{"formula": "α-cristobalite SiO2(101) with 4.9 single silanols per nm²", "case": "band of the C-H stretch of CH bonded to two C and Hf (5 modes per cell) at the reacting site before the step O-Hf(C5H5)(OH)2* + H2O → O-Hf(OH)3* + CpH (earlier: HfCp(NMe2)3 binds at O-H and loses NMe2 as HNMe2, then H2O replaces the grafted group's NMe2 with OH, releasing HNMe2 (twice)), 1.6 nm² cell", "xc": "rev-vdW-DF2", "average length of the stretching bonds [Å]": 1.090}